Simulation summary

Crystal	System	Method	Remark	Thermochemical threshold energy at 0 K [eV]
the gas-phase dissociative ionization e⁻ + ZnHPh → ZnPh⁺ + H + 2 e⁻	-	B2GP-PLYP-D3(BJ)//ωB97X-D3(BJ)	not checked against measurements	10.33
the gas-phase ion-pair formation e⁻ + MnMe → Mn⁺ + CH3⁻ + e⁻	-	CCSD(T)//ωB97X-D3(BJ)	not checked against measurements; a ground state's spin is unsure	8.68
electron-impact fragmentation of CoCl(NH₂) gas into the cation Co(NH₂)⁺ and the atomic anion Cl⁻	-	B2GP-PLYP-D3(BJ)//ωB97X-D3(BJ)	not checked against measurements; an electronic state is unsure	8.30
the gas-phase dissociative electron attachment e⁻ + Ir(thd)(CO) → Ir(thd)⁻ + CO	thd: 2,2,6,6-tetramethyl-3,5-heptanedionato	ωB97M-V//ωB97X-D3(BJ)	not checked against measurements; far from the other functionals; a ground state's spin is unsure	2.29
gas-phase dissociative ionization e⁻ + AlMe(nBu) → AlMe⁺ + nBu + 2 e⁻	-	ωB97M-V//ωB97X-D3(BJ)	not checked against measurements	9.29
gas-phase dissociative electron attachment e⁻ + GeHMe3 → GeHMe2 + CH3⁻	-	PBE0-D3(BJ)//ωB97X-D3(BJ)	not checked against measurements	3.38
dissociative ionization of gaseous W(CF₃)F₅ by electron impact to give rearranged W(CF₃)F₄⁺, neutral F and 2 outgoing electrons	-	B2GP-PLYP-D3(BJ)//ωB97X-D3(BJ)	not checked against measurements	13.36
SH⁺ + AlCl₂ + 2e⁻ fragmentation channel of gas-phase AlCl₂(SH) under electron impact	-	PBE0-D3(BJ)//ωB97X-D3(BJ)	not checked against measurements	14.23
gas-phase dissociative electron attachment e⁻ + Fe(chd)(CO)2 → Fe(CO)2⁻ + chd	chd: 1,3-cyclohexadiene	r²SCAN-D4//ωB97X-D3(BJ)	not checked against measurements; the double hybrid and the other functionals disagree; a ground state's spin is unsure	1.48
gas-phase dissociative ionization e⁻ + InMe2(OPh) → InMe(OPh)⁺ + CH3 + 2 e⁻	-	ωB97M-V//ωB97X-D3(BJ)	not checked against measurements	9.37
dissociative ionization of gas-phase SnH₃(NCO) by electron impact to give SnH₂(NCO)⁺ + H + 2e⁻	-	PBE0-D3(BJ)//ωB97X-D3(BJ)	not checked against measurements	10.81
gas-phase dissociative electron attachment e⁻ + Nb(NtBu)H → NbH⁻ + NtBu	-	B2GP-PLYP-D3(BJ)//ωB97X-D3(BJ)	not checked against measurements; a ground state's spin is unsure; spin-contaminated	5.13
the gas-phase dissociative ionization e⁻ + ClF → Cl⁺ + F + 2 e⁻	-	ωB97M-V//ωB97X-D3(BJ)	not checked against measurements	15.63
the gas-phase dissociative electron attachment e⁻ + BF3(OH2) → BF2(OH2)⁻ (as loosely held pieces) + F	-	B2GP-PLYP-D3(BJ)//ωB97X-D3(BJ)	not checked against measurements	5.86
gas-phase ion-pair formation e⁻ + CF3CF=CHF → CF3CCHF⁺ (rearranged) + F⁻ + e⁻	parent molecule: (Z)-1,2,3,3,3-pentafluoropropene	r²SCAN-D4//ωB97X-D3(BJ)	not checked against measurements	9.46
gas-phase dissociative ionization e⁻ + dmae → (CH3)2NCH2CH2 + O⁺ + 2 e⁻	parent molecule: 2-dimethylaminoethoxyl radical	PBE0-D3(BJ)//ωB97X-D3(BJ)	not checked against measurements	17.92
gas-phase dissociative electron attachment e⁻ + YH(vinyl)2 → YH(vinyl) + C2H3⁻	-	PBE0-D3(BJ)//ωB97X-D3(BJ)	not checked against measurements	2.88
process Al(CF₃)Cl(g) + e⁻ → Al(CF₃)(g) + Cl⁺(g) + 2e⁻	-	PBE0-D3(BJ)//ωB97X-D3(BJ)	not checked against measurements	16.52
process GeFCl₂(g) + e⁻ → GeCl₂(g) + F⁺(g) + 2e⁻	-	r²SCAN-D4//ωB97X-D3(BJ)	not checked against measurements	20.86
gas-phase ion-pair formation e⁻ + HfCpCl → HfCp⁺ + Cl⁻ + e⁻	-	B2GP-PLYP-D3(BJ)//ωB97X-D3(BJ)	not checked against measurements; a ground state's spin is unsure	7.95
gas-phase dissociative electron attachment e⁻ + MoO2Cl(OMe) → MoO2(OMe) + Cl⁻	-	ωB97M-V//ωB97X-D3(BJ)	not checked against measurements	0.62
the gas-phase dissociative ionization e⁻ + Ir(NMe2) → Ir + NMe2⁺ + 2 e⁻	-	CCSD(T)//ωB97X-D3(BJ)	not checked against measurements; a ground state's spin is unsure; the ion is taken intact, though it has a lower isomer	11.83
gas-phase dissociative electron attachment e⁻ + Ru(allyl)Cl(CO)2 → RuCl(CO)2 + allyl⁻	-	PBE0-D3(BJ)//ωB97X-D3(BJ)	not checked against measurements	1.74
gas-phase dissociative ionization e⁻ + GeEt3Cl → GeEt2Cl + C2H5⁺ + 2 e⁻	-	B2GP-PLYP-D3(BJ)//ωB97X-D3(BJ)	not checked against measurements	11.32